{"formula": "EuNi₂Si", "sg": "Pnma, no. 62", "xc": "PBE+U", "largest spin moment on one atom [μB]": 6.690}